DFT results

Within PBEsol+D3(BJ), rocksalt CdS is found to have a calculated energy separation between the highest filled and lowest empty states of 0.046 eV. Within DFT-PBE, the (10-10) facet of La2Sn in P63/mmc, No. 194 (4.9 Å slab) is found to have an electronic density of states near the Fermi level (within about 0.2 eV) of 1.691 states/eV per atom. The (110) surface of orthorhombic tridymite (SiO2) in C2221 (4.3 Å film) was studied in HSE06@PBE, where its calculated bandgap energy equals 7.34 eV. Experiment gives bulk SiO2 (quartz, P3121) a band gap of 9.0 eV (approximate). Within DFT-PBE, the (100) surface of CaMnSi in P4/nmm (7.8 Å film) is found to have an electronic density of states near the Fermi level (within about 0.2 eV) of 0.519 states/eV per atom, a spin polarization near E_F of 9.37 % and a largest single-site spin moment (m_max) of 3.099 μ_B. The (001) facet of ZrGeSi in C2/c, No. 15 (4.5 Å slab) was studied in DFT-PBEsol, where its E_surf equals 1.68 J m⁻². Within HSE06@PBE, the neutral tellurium vacancy (next to 1 Bi and 2 Sb) in a sheet of Bi3SbSe2Te4 (cell size N_atoms = 20) is found to have a calculated largest spacing between adjacent energy levels near the Fermi level of 0.653 eV and a calculated energy separation between the highest filled and lowest empty states of 0.545 eV. A neutral C interstitial in TiNiAl4 in Amm2 (36-atom cell, from the pure elements) was studied in TPSS (remark: doubtful: it includes the strain energy of another functional's geometry), where its defect formation energy equals 0.50 eV. Within DFT-PBE, a neutral native nitrogen interstitial in MoN in P63/mmc, No. 194 (cell size N_atoms = 32) is found to have an electronic density of states near the Fermi level (within about 0.4 eV) of 0.400 states/eV per atom. Within DFT-PBEsol, the neutral silicon vacancy in zincblende SiSn (cell size N_atoms = 32) (remark: doubtful: the moment doesn't fit the electron count, so bands are partly filled on this k-mesh) is found to have a total spin moment per cell of 0.662 μ_B and a largest single-site spin moment (m_max) of 0.030 μ_B. Within DFT-PBEsol, the neutral nitrogen interstitial in Ti3Ag in P63/mmc, No. 194 (cell size N_atoms = 24) is found to have an electronic density of states near the Fermi level (within about 0.4 eV) of 1.428 states/eV per atom. Within r2SCAN+rVV10, HfSiC2 in Cm, No. 8 is found to have a formation enthalpy of -0.20 eV per atom. Within hybrid DFT (HSE06), the (0001) surface of h-MgO in P63/mmc (10.6 Å film) is found to have an electron affinity (EA) of 1.88 eV. When MgO (Fm-3m) is measured, the electron affinity is 1 eV. GaScAl2O6 in P21/c, No. 14 was studied in MACE-MPA-0 (machine-learned potential), where its mean atomic volume equals 10.1 A^3/atom. Within DFT-PBEsol, YSc3In2P6 in C2/m is found to have an average distance between P and its 6 nearest neighbours of 2.705 Å. The (0001) surface of hcp Ru in P63/mmc (12.7 Å film) was studied in DFT-PBE, where its E_surf equals 2.58 J m⁻². Within DFT-PBE, a neutral native bismuth interstitial in Bi4O4Cl3Br in Amm2, No. 38 (cell size N_atoms = 24) is found to have a maximum atomic displacement in the host lattice of 1.603 Å. The (11-20) facet of LiInO2 in R-3m, No. 166 (7.9 Å slab) was studied in PBE0@PBE, where its IP equals 6.97 eV. The (110) surface of rock-salt MgSe in Fm-3m (11.7 Å film) was studied in hybrid DFT (HSE06), where its calculated direct gap E_g,dir equals 2.047 eV. When bulk MgSe (zinc blende, F-43m) is measured, the band gap is 4.05 eV (300 K). ZrSnS4 in P2/m, No. 10 was studied in PBE+D3(BJ), where its bulk modulus equals 35 GPa. Sr3Ca3Au2Hg2 in Amm2, No. 38 was studied in PW91, where its electronic density of states near the Fermi level (within about 0.4 eV) equals 0.675 states/eV per atom. ScVNi3N5 in Amm2 was studied in MACE-MPA-0 (machine-learned potential), where its mean atomic volume equals 14.0 A^3/atom. Within DFT-PBEsol, Li2NbBiO6 in R-3, No. 148 is found to have a Debye characteristic temperature from elastic data of 526.3 K. Within PBE0@PBE, W2Se3Te in P3m1, No. 156 is found to have a calculated largest spacing between adjacent energy levels near the Fermi level of 1.947 eV and a calculated energy separation between the highest filled and lowest empty states of 1.947 eV. Within DFT-PBEsol, Ga3PAs2 in Imm2, No. 44 is found to have a formation enthalpy of -0.34 eV per atom.